Computed values

1. RbPdO6Br in P312, on the lattice of CsPdO6Br: DFT-LDA εs 9
2. BaScAgS2Se in Cmcm, at 2 GPa: GGA-PBEsol (remark: doubtful) εs 24
3. Al2AsSb in P-4m2: GGA-PBEsol (remark: doubtful) εs 13
4. Cs3At2IBr3Cl3 in Cm: r²SCAN εs 8
5. calcium lead fluoride CaPbF6 in Fm-3m, P = 6 GPa: GGA-PBEsol εs 6
6. zinc sulfide ZnS in P63mc: r²SCAN εs 9; vs observed: ZnS (sphalerite, F-43m): static permittivity = 8.32 (single crystal, clamped (constant strain))
7. ordered Cs0.5K0.5LiTe in P4mm: GGA-PBEsol εs 9
8. ordered LiCl0.5I0.5 in I-42d, (001) plane strained biaxially by +3%: GGA-PBEsol εs 5
9. indium gallium aluminum nitride InGaAlN3 in P63mc: r²SCAN εs 10
10. LiAsF6 in Fm-3m: r²SCAN+D3(BJ)-ATM εs 5
11. francium thallium niobium sulfide FrTl2NbS4 in I-42m: r²SCAN εs 16
12. ZnAg2SiS4 in Pmn21: r²SCAN εs 8
13. Al2SSe2 in Cc: r²SCAN+D3(BJ) εs 8
14. RbMg4SbBi2 in P4/mmm, on the lattice of CsMg4SbBi2: GGA-PBEsol (remark: doubtful) εs 19
15. InAl2N3 in P3m1, +0.75% biaxial strain in the (10-10) plane: r²SCAN εs 10
16. ordered ZnSe0.6S0.2Te0.2 in Cm, (001) plane strained biaxially by +1%: r²SCAN εs 10